Computed values

B solute at the Cu Σ5(310)[001] STGB (fcc), interstitial solute, N/A = 1.24 nm⁻² by r²SCAN + Landauer transport (remark: this method missed its lab check on pure metals' clean boundaries; may not be converged) => RA_doped − RA_clean 0.020 fΩ m², area-specific resistance 0.172 fΩ m², mean electron reflection probability 16.5 %, area-normalized Landauer conductance 0.9563 ×10¹⁵ S/m²
Sn substituting for Ni at the Σ3 (112)[1-10] symmetric tilt grain boundary in CsCl-type NiAl, solute coverage of 4.98 nm⁻² by r²SCAN + Landauer transport (remark: this method missed its lab check on pure metals' clean boundaries; the solute changed the boundary's structure; may not be converged) => RA_doped − RA_clean 0.429 fΩ m², area-specific resistance 0.720 fΩ m², mean electron reflection probability 43.0 %, area-normalized Landauer conductance 0.5970 ×10¹⁵ S/m²
B impurity in a Σ7 [-111](321) symmetric tilt boundary of BCC Mo, interstitial solute, N/A = 5.38 nm⁻² by PBEsol + Landauer transport (remark: the same calculation in r2SCAN missed its lab check on pure metals' clean boundaries; the solute changed the boundary's structure; may not be converged) => RA_doped − RA_clean 0.083 fΩ m², area-specific resistance 0.822 fΩ m², mean electron reflection probability 50.3 %, area-normalized Landauer conductance 0.6121 ×10¹⁵ S/m²
Ag on Si sites of the (011) twin boundary in the C54 polymorph of TiSi₂, 3.53 solute atoms per nm², with a the shortest axis and c the longest by r²SCAN + Landauer transport (remark: this method missed its lab check on pure metals' clean boundaries; may not be converged) => RA_doped − RA_clean 1.04 fΩ m², area-specific resistance 1.87 fΩ m², mean electron reflection probability 53.3 %, area-normalized Landauer conductance 0.2853 ×10¹⁵ S/m²
Ti-decorated (10-13)[1-210] symmetric tilt grain boundary in hcp Ru, substitutional (Ru replaced), solute loading 2.25 atoms per nm² by LAK + Landauer transport (remark: the same calculation in r2SCAN missed its lab check on pure metals' clean boundaries; may not be converged) => RA_doped − RA_clean 0.125 fΩ m², area-specific resistance 0.443 fΩ m², mean electron reflection probability 43.9 %, area-normalized Landauer conductance 0.9898 ×10¹⁵ S/m²
magnesium substituted for nickel at the (110) twin boundary in MnP-structured NiSi, solute coverage of 1.47 nm⁻² by r²SCAN + Landauer transport (remark: this method missed its lab check on pure metals' clean boundaries; may not be converged) => RA_doped − RA_clean 0.030 fΩ m², area-specific resistance 1.20 fΩ m², mean electron reflection probability 42.1 %, area-normalized Landauer conductance 0.3504 ×10¹⁵ S/m²
Cu solute at the Rh Σ5(210)[001] STGB (fcc), substitutional (Rh replaced), solute loading 3.1 atoms per nm² by PBEsol + Landauer transport (remark: the same calculation in r2SCAN missed its lab check on pure metals' clean boundaries; may not be converged) => RA_doped − RA_clean 0.132 fΩ m², area-specific resistance 0.450 fΩ m², mean electron reflection probability 51.3 %, area-normalized Landauer conductance 1.141 ×10¹⁵ S/m²
Zn solute at the Ir Σ5(210)[001] STGB (fcc), substitutional (Ir replaced), solute loading 1.21 atoms per nm² by LAK + Landauer transport (remark: the same calculation in r2SCAN missed its lab check on pure metals' clean boundaries; may not be converged) => RA_doped − RA_clean 0.126 fΩ m², area-specific resistance 0.611 fΩ m², mean electron reflection probability 55.2 %, area-normalized Landauer conductance 0.9042 ×10¹⁵ S/m²
Ta substituting for Ru at the Σ3 (112)[1-10] symmetric tilt grain boundary in CsCl-type RuAl, solute coverage of 1.15 nm⁻² by r²SCAN + Landauer transport (remark: this method missed its lab check on pure metals' clean boundaries; may not be converged) => RA_doped − RA_clean 0.221 fΩ m², area-specific resistance 0.876 fΩ m², mean electron reflection probability 54.4 %, area-normalized Landauer conductance 0.6208 ×10¹⁵ S/m²
Sc substituting for Al at the asymmetric 35.4° grain boundary (1 -4 1)/(-11 -4 5) (Σ27) in L12 Al3Sc, 0.94 antisite defects per nm², lowest-energy structure found by r²SCAN + Landauer transport (remark: this method missed its lab check on pure metals' clean boundaries; includes any change in the boundary's own structure) => RA_doped − RA_clean 0.027 fΩ m²
carbon as an interstitial impurity at the asymmetric 35.4° Σ27 boundary (1 -4 1)∥(-11 -4 5) of bcc tungsten, number 2 of 77 candidate sites, most stable first, ranked by a machine-learned force field, solute areal density 0.78 nm⁻² by LAK + Landauer transport (remark: the same calculation in r2SCAN missed its lab check on pure metals' clean boundaries) => RA_doped − RA_clean 0.181 fΩ m², area-specific resistance 1.84 fΩ m², average reflection probability R for electrons incident from the (1 -4 1) grain 58.7 %, average reflection probability R for electrons incident from the (-11 -4 5) grain 57.1 %, area-normalized Landauer conductance 0.3153 ×10¹⁵ S/m²
Ru substituting for Al at the (101)[010] symmetric tilt grain boundary in θ-CuAl2, 1.08 solute atoms per nm² by PBEsol + Landauer transport (remark: the same calculation in r2SCAN missed its lab check on pure metals' clean boundaries; a lower structure of the clean boundary exists; may not be converged) => RA_doped − RA_clean 0.093 fΩ m², area-specific resistance 0.730 fΩ m², mean electron reflection probability 42.5 %, area-normalized Landauer conductance 0.5818 ×10¹⁵ S/m²